Simulation summary

Crystal, Symmetry, Case, Method, Result
HfZr2RuN4, P-6m2, on the lattice of HfZr2TiN4, DFT-r2SCAN, density of states within about 0.2 eV of the Fermi energy 0.462 states/eV per atom
fluorite-type PtSn2, -, -, optB86b-vdW, density of states within about 0.2 eV of the Fermi energy 0.362 states/eV per atom; mean Fermi speed 8.827 10⁵ m/s
AgBaCa2, P4/mmm, -, DFT-HSE06, density of states within about 0.2 eV of the Fermi energy 0.902 states/eV per atom; mean Fermi speed 3.304 10⁵ m/s; isotropic shear modulus μ (Hill approximation) 8.83 GPa; isotropic Young's modulus in the Voigt–Reuss–Hill (VRH) scheme 22.58 GPa; c11 37.66 GPa; c12 2.38 GPa
rutile vanadium dioxide, -, "(110) plane strained biaxially by +1.5%, remaining dimensions unchanged", DFT-r2SCAN, density of states within about 0.2 eV of the Fermi energy 0.478 states/eV per atom; spin polarization ratio near the Fermi energy 100 %; maximum spin magnetic moment on a single atom 1.002 μ_B; E_strained − E_unstrained 8.517 meV/atom; average of the two in-plane principal stresses (tension taken as positive) 8.848 GPa